DFT results

r2SCAN predicts that Mo59Nb25Ti16 glass (remark: a learned potential made the glass; some cells are partly ordered; this method failed its lab check) has a thermal conductivity κ at 100 K of 2.79 W m-1 K-1, a thermal conductivity κ at 150 K of 3.99 W m-1 K-1, a thermal conductivity κ at 200 K of 5.14 W m-1 K-1, a thermal conductivity κ at 250 K of 6.27 W m-1 K-1, a thermal conductivity κ at 400 K of 9.64 W m-1 K-1 and a thermal conductivity κ at 500 K of 11.9 W m-1 K-1. r2SCAN predicts that Mo31Si19W50 glass (remark: a learned potential made the glass; this method failed its lab check) has a thermal conductivity κ at 100 K of 2.01 W m-1 K-1, a thermal conductivity κ at 150 K of 2.86 W m-1 K-1, a thermal conductivity κ at 200 K of 3.68 W m-1 K-1, a thermal conductivity κ at 250 K of 4.48 W m-1 K-1, a thermal conductivity κ at 400 K of 6.91 W m-1 K-1 and a thermal conductivity κ at 500 K of 8.55 W m-1 K-1. r2SCAN predicts that P24W76 glass (remark: a learned potential made the glass; this method failed its lab check) has a thermal conductivity κ at 600 K of 9.21 W m-1 K-1. r2SCAN gives Ni0.5Ta0.5 glass (remark: a learned potential made the glass; some cells are partly ordered; this method failed its lab check) a thermal conductivity κ at 600 K of 9.86 W m-1 K-1.